Within r2SCAN+rVV10, the band of the bend of OH bonded to Si (mixed with the antisymmetric N-C stretch of CH3 bonded to N; rock of CH3 bonded to N; the higher in wavenumber of 2 such; 2 modes per cell) at the reacting site before the step O-H* + O-Hf(C5H5)(NMe2)2* → (O)2Hf(C5H5)(NMe2)* + HNMe2 (earlier: HfCp(NMe2)3 binds at O-H and loses NMe2 as HNMe2) on amorphous SiO2 with 4.1 OH per nm² (1.5 nm² cell) (remark: one small patch, and a learned potential made the glass) is found to have a contribution of the assigned motion to the band of 48 %. Cd dissolved in HfC (Fm-3m, no. 225) (Δμ_i ≤ 0 and vacancy E_f ≥ 0 as the only bounds on the rich limits, no limits from other compounds) was studied in RPBE on r2SCAN geometries (remark: the same calculation in r2SCAN missed its lab check; this route is in doubt), where its equilibrium activation energy Q for diffusion via Hf vacancies in the Hf-rich limit, measured from its lowest-energy site equals 10.43 eV and its equilibrium activation energy Q for diffusion via Hf vacancies in the C-rich limit, measured from its lowest-energy site equals 7.90 eV. One H2 molecule in a-GeSe was studied in rev-vdW-DF2 on r2SCAN+rVV10 geometries (remark: not checked against measurements; a learned potential made the glass), where its E(host + gas) − E(host) − E(free gas) at the most stable site (median of 5 cells) equals -0.01 eV. Within DFT (r2SCAN), an ordered alloy with Ru on 1 of 16 W sites in W (Im-3m) (neutral W15Ru cell of symmetry Pm-3m, in tension along [100], other stresses relaxed) is found to have a lateral strain in the [010] direction at 13.4% elongation of -4.1 %, a lateral strain in the [010] direction at 15% elongation of -4.7 % and a lateral strain in the [010] direction at 17.5% elongation of -5.8 %. Within hybrid DFT (HSE06), a manganese interstitial in Ge (at the measured lattice, charge +1, spin 2, about C3v symmetry, nucleus: Ge with 4 Ge at 2.43 to 2.44 Å, 5.02 Å from the atom with the most spin, mean of 3 alike) is found to have an integrated spin magnetization in the atom's Voronoi volume of 0.009 electrons, a s-orbital spin population in the atom's PAW sphere of 0.002 electrons and a local p-channel spin population (PAW-sphere projection) of 0.006 electrons. Within r2SCAN+rVV10//rev-vdW-DF2, SiH4(a) → SiH3(a) + H(a) on Rh(111) precovered with 1.3 hexafluoroacetylacetonato ligands/nm² (1.57 nm² cell, hfac: hexafluoroacetylacetonate) (remark: not checked against measurements; an adsorbed state may be short-lived; only a state on top of the layer, and a chemisorbed one may have been missed; it may split as it lands; the slab's lower magnetic state isn't used) is found to have a surface reaction energy ΔE, each adsorbate in its own cell of -3.20 eV. N on O's site with added F near the interface of amorphous SiO2 on amorphous InGaZnO4 (model 2) (1.5 Å into the a-InGaZnO4 from interface 1) was studied in hybrid DFT (HSE06) (remark: one site in one model; the defect moves or rebonds away from this site; an unsure charge correction; its depth differs with its charge; not checked against measurements), where its dissociation energy for release of a free F atom, defect charge q = +3 in both initial and final states equals 4.25 eV. Within HSE06-D3(BJ)//r2SCAN+rVV10, the reaction N2H4 → NHNH2* + H* (dissociative adsorption) on bare InP(110) (1.47 nm² cell) (remark: r2SCAN+rVV10 missed its lab check on barriers) is found to have an activation energy from the adsorbed state of 1.66 eV, an energy of the transition state above the separated reactants of 0.31 eV and a reverse barrier of 0.92 eV. H interstitial (H_i) near the interface, o-HfO2(100) on a-SiO2 (interface 2, 4.0 Å deep in orthorhombic HfO2, binds 1 O when in charge state +1 and 3 Hf when in charge state -1) was studied in hybrid DFT (HSE06) (remark: one site in one model; the H stays a proton, with its electrons on the stack's own atoms), where its total spin magnetic moment (q = 0) equals 1 μ_B, its shortest bond length of the H atom, to O, charge state 0 equals 0.968 Å, its IAO partial charge on H (charge state 0) equals 0.35 e and its Hirshfeld spin population of the most spin-polarized atom, Hf, charge state 0 equals 0.33 μ_B. Within rev-vdW-DF2, one Zn solute atom at a substitutional site 3.4 Å under the FM Ni(100) surface is found to have a signed vertical distance of Zn above the clean slab's top atoms of -3.42 Å, a deviation of the zinc atom from the regular lattice position of 0.02 Å, a shortest d(Zn–Ni) of 2.48 Å, a Zn Bader charge of 0.28 e, a Δm_tot of the slab of -1.6 μ_B and a largest host-lattice atomic displacement u_max of 0.05 Å. The complex formed by an aluminum substitutional on germanium and a silicon substitutional on germanium in rutile GeO2 (P42/mnm, no. 136) (in the q = -1 charge state) was studied in DFT (r2SCAN), where its q_Bader(O) averaged over 2 atoms 1.2 Å from the defect center equals -1.51 e, its q_Bader(O) averaged over 2 atoms 2.3 Å from the defect center equals -1.39 e, its q_Bader(O) averaged over 2 atoms 2.4 Å from the defect center equals -1.36 e, its q_Bader(O) averaged over 2 atoms 3.0 Å from the defect center equals -1.40 e, its q_Bader(O) averaged over 2 atoms 3.1 Å from the defect center equals -1.38 e and its q_Bader(O) averaged over 2 atoms 3.6 Å from the defect center equals -1.29 e. Within hybrid DFT (HSE06), a technetium substitutional on zirconium in monoclinic ZrO2 (P21/c, no. 14) (charge 0, spin 3/2, about C1 symmetry, nucleus: O with 1 Tc at 2.02 Å and 2 Zr at 2.12 to 2.18 Å, 2.02 Å from the atom with the most spin) is found to have a ¹⁷O hyperfine coupling (A_xx + A_yy + A_zz)/3 of 0.25 MHz, an axial component of the ¹⁷O hyperfine tensor, (A∥ − A_iso)/2 of 2.84 MHz, a ¹⁷O quadrupole coupling constant of -3.86 MHz, a quadrupolar asymmetry parameter η_Q of 0.25, an integrated spin magnetization in the atom's Voronoi volume of 0.087 electrons and a local p-channel spin population (PAW-sphere projection) of 0.043 electrons.